Calculated properties

- RhPdPtSi in C2/m, spin-restricted: r2SCAN meta-GGA shear modulus 55 GPa, Young's modulus E 151 GPa
- LiAlO2 in Pmmn: r2SCAN meta-GGA shear modulus 123 GPa, Young's modulus E 294 GPa
- FeAl3O6 in Pc: r2SCAN+U shear modulus 138.4 GPa, Young's modulus E 349 GPa
- alpha-Gd2S3: r2SCAN+rVV10 shear modulus 43 GPa, Young's modulus E 110 GPa